YNi2B2 in Fddd, no. 70 by HSE06 hybrid DFT (remark: doubtful: it includes the strain energy of another functional's geometry) => formation energy -0.39 eV per atom